Calculated properties

Task: estimate the HSE06 result for a monoclinic CaBi$_{2}$O$_{4}$(001) slab (space group C2/m, No. 12) (6.1 Å slab).
Answer: EA 2.79 eV

Q: What does r2SCAN give for a tetragonal Cd$_{4}$AsSe$_{2}$I(100) slab (space group I$\bar{4}$2m, No. 121) (15.6 Å slab)?
A: The EA is 3.93 eV.

Q: What does SG4 give for a monoclinic LiPoO$_{2}$Br(001) slab (space group P2$_{1}$/m, No. 11) (14.3 Å slab)?
A: The EA is 3.82 eV.

Task: estimate the r2SCAN result for a tetragonal SrLa$_{2}$S$_{2}$F$_{4}$(100) slab (space group I4/mmm, No. 139) (4.0 Å slab).
Answer: EA 1.97 eV

Task: estimate the r2SCAN+rVV10 result for a trigonal MgPb$_{2}$S$_{2}$Se(11$\bar{2}$0) slab (space group P$\bar{3}$m1, No. 164) (8.1 Å slab).
Answer: EA 3.18 eV

Task: estimate the HSE12+SOC result for a sheet of monoclinic Pb$_{4}$O$_{2}$SBr$_{2}$ (space group C2/m, No. 12) (layer count 1).
Answer: EA 3.56 eV

Task: estimate the WC result for a (100) film of SrAl$_{2}$Te$_{4}$ (ca. 12 Å thick, in the ordered crystal's own setting, outermost Te sites occupied by S).
Answer: EA 3.04 eV

Task: estimate the r2SCAN result for a S-on-Br substitution (site 2 of 3) in a sheet of AuAlClBr$_{3}$ (substituted fraction x = 1/18) (remark: doubtful).
Answer: EA 6.08 eV

Q: What does r2SCAN give for a (010) film of Ge$_{9}$C (≈8-Å-thick layer)?
A: The EA is 4.60 eV.

Q: What does HISS give for a trigonal RuTlTeO$_{6}$(11$\bar{2}$0) slab (space group P312, No. 149) (7.9 Å slab) (remark: doubtful)?
A: The EA is 6.54 eV.

Q: What does HSE06 give for the (110) surface of YNiF5 (space group C2/c) (10.1 Å film) (remark: not the ground state)?
A: The EA is 3.96 eV.

Task: estimate the rMS-RPBEl result for a monoclinic Rb$_{2}$Te$_{5}$(110) slab (space group C2/m, No. 12) (13.5 Å slab).
Answer: EA 2.50 eV